First-principles data

NaLi3B2F10 (No. 12), +1% equibiaxial strain in (001) | HSE06 | lowest optical phonon at the zone centre (negative if imaginary): -80.79 cm⁻¹
BeCd2Zn2Te5 (No. 160), cell parameters taken from BeHg2Zn2Te5 | HISS | theoretical smallest direct gap: 2.241 eV
Ti4GaC2Se (P-6m2) | SevenNet-l3i5 (machine-learned potential) | shear modulus (Hill average): 75.36 GPa | Young's modulus (Hill average): 191.8 GPa | elastic constant C11: 245.1 GPa | elastic constant C12: 93.13 GPa | elastic constant C13: 87.86 GPa | elastic constant C33: 235.2 GPa
HgZnCdSe3 (Cc), +2% uniaxial strain along [010] | PET-OMat-S (machine-learned potential) | lowest optical phonon at the zone centre (negative if imaginary): 28.26 cm⁻¹
Ga2AlBN4 (No. 111) | SOGGA | formation energy: -0.8 eV/atom
VPt (Pm-3m) | HSE06 | formation energy: -0.6 eV/atom
Li2OsCl6 (No. 148) | r2SCAN+D3(BJ) (remark: doubtful: the run may have ended in a false, metastable or unconverged electronic or spin state) | density of states within about 0.2 eV of the Fermi level: 0.500 states/eV per atom | spin polarisation near the Fermi level: -100 %
Sc4SnO2Se (No. 187) | HISS | density of states within about 0.2 eV of the Fermi level: 0.313 states/eV per atom